Simulation summary

r²SCAN+rVV10 gives HfCp(NMe2)3 adsorbed on dried amorphous SiO2, with strained, exposed Si and 1.4 free OH per nm² (intact molecule, surface coverage 0.69 nm^-2) (remark: partly dissociated, with a bond stretched by over 18%; one small patch, and a learned potential made the glass; the surface is metastable, as it has a lower form) a shortest bond from adsorbate Hf to surface O of 2.04 Å, a shortest bond from adsorbate N to surface Si of 1.84 Å, a largest Hf-N bond length change upon adsorption of 0.457 Å, a largest Hf-C bond length change upon adsorption of 0.059 Å and a largest C-N bond length change upon adsorption of 0.038 Å.